Computed values

compound  space group  case  theory  result
ZnAs  Pbca  -2.4% uniaxial strain parallel to [010]  r2SCAN meta-GGA  E(ε) − E(0) 4.384 meV per atom; applied uniaxial stress (σ > 0 for tension) -3.016 GPa
lithium niobite (LiNbO₂)  -  +3% uniaxial strain parallel to [112̄0]  r2SCAN meta-GGA  E(ε) − E(0) 10.18 meV per atom; applied uniaxial stress (σ > 0 for tension) 11.55 GPa
Ag₂O₃  Fdd2  ε = +3% along [001], all other strain components zero  r2SCAN meta-GGA  E(ε) − E(0) 2.757 meV per atom; applied uniaxial stress (σ > 0 for tension) 2.256 GPa
vacancy-ordered double perovskite Rb₂SnCl₆  -  +2% uniaxial strain parallel to [001]  r²SCAN+D3(BJ)  E(ε) − E(0) 0.601 meV per atom; applied uniaxial stress (σ > 0 for tension) 0.353 GPa
In₃GaP₃As  Amm2  +3% biaxial strain parallel to (001)  r2SCAN meta-GGA  E(ε) − E(0) 13.05 meV per atom; mean in-plane stress (negative in compression) 2.703 GPa
Mg₄SnSe₂Te₃  R3m  +1% biaxial strain parallel to (0001)  PET-OMat-S (machine-learned potential)  E(ε) − E(0) 1.414 meV per atom; mean in-plane stress (negative in compression) 0.877 GPa
InGa2AlAs4  Amm2  -3% uniaxial strain along [100]  r2SCAN meta-GGA  E(ε) − E(0) 7.674 meV per atom; applied uniaxial stress (σ > 0 for tension) -3.447 GPa
PbCdSn₂Se₄  P2/m  +0.8% biaxial strain parallel to (001)  DFT (PBEsol)  E(ε) − E(0) 0.732 meV per atom; mean in-plane stress (negative in compression) 0.562 GPa
CdCN₂  R3̄m  +2.4% [112̄0]/[11̄00] shear strain  DFT (PBEsol)  E(ε) − E(0) 0.686 meV per atom; shear stress 0.698 GPa
Cu₂SiS₃  Imm2  (010) plane strained biaxially by -2.25%, remaining dimensions unchanged  r²SCAN+rVV10  E(ε) − E(0) 12.39 meV per atom; mean in-plane stress (negative in compression) -5.384 GPa
HfPtSi  F-43m  -1% uniaxial strain along [001]  PET-MAD-S 1.6 (machine-learned potential)  E(ε) − E(0) 0.875 meV per atom; applied uniaxial stress (σ > 0 for tension) -1.509 GPa
Ba₃SrTa₂O₉  P3̄m1  +2% biaxial strain parallel to (0001)  DFT (PBEsol)  E(ε) − E(0) 6.597 meV per atom; mean in-plane stress (negative in compression) 3.394 GPa
Si3Ge7  R3m  -2% biaxial strain in the (0001) plane  GAM  E(ε) − E(0) 11.19 meV per atom; mean in-plane stress (negative in compression) -3.683 GPa
Si₄Ge₃Sn  Cm  -1% biaxial strain parallel to (001)  HSEsol  E(ε) − E(0) 2.110 meV per atom; mean in-plane stress (negative in compression) -1.495 GPa
2H-SiC  -  -1.6% uniaxial strain parallel to [11̄00]  SCAN  E(ε) − E(0) 4.309 meV per atom; applied uniaxial stress (σ > 0 for tension) -8.329 GPa
InGaN2  R-3m  +0.8% biaxial strain in the (10-10) plane  N12  E(ε) − E(0) 0.748 meV per atom; mean in-plane stress (negative in compression) 2.597 GPa
GaAl₄P₅  I4̄  +0.8% biaxial strain parallel to (001)  GFN1-xTB (tight binding)  E(ε) − E(0) 0.797 meV per atom; mean in-plane stress (negative in compression) 0.738 GPa
SnSi₃  Imm2  -0.8% uniaxial strain parallel to [001]  mBEEF  E(ε) − E(0) 0.652 meV per atom; applied uniaxial stress (σ > 0 for tension) -1.104 GPa
GeSi₃  R3m  +1.6% biaxial strain parallel to (0001)  PET-OMAD-S (machine-learned potential)  E(ε) − E(0) 5.949 meV per atom; mean in-plane stress (negative in compression) 2.826 GPa
Sn4SiGe3  Cm  +0.5% uniaxial strain along [001]  SevenNet-0+D3(BJ) (machine-learned potential)  E(ε) − E(0) 0.084 meV per atom; applied uniaxial stress (σ > 0 for tension) 0.183 GPa
Ba₃Lu₂O₇  I4/mmm  (110) plane strained biaxially by +2%, remaining dimensions unchanged  MACE-MPA-0 (machine-learned potential)  E(ε) − E(0) 7.822 meV per atom; mean in-plane stress (negative in compression) 3.455 GPa
Li₂ThSnSe₄  P2/m  -2% biaxial strain parallel to (001)  PET-OMat-S+D3(BJ) (machine-learned potential)  E(ε) − E(0) 4.945 meV per atom; mean in-plane stress (negative in compression) -1.707 GPa
Ba  Im3̄m  +1.5% biaxial strain parallel to (001)  PET-OMat-S (machine-learned potential)  E(ε) − E(0) 0.693 meV per atom; mean in-plane stress (negative in compression) 0.127 GPa
SrTa₂O₆  C2/m  +1.2% [100]/[010] shear strain  r²SCAN+D3(BJ)+SOC  E(ε) − E(0) 0.318 meV per atom; shear stress 0.585 GPa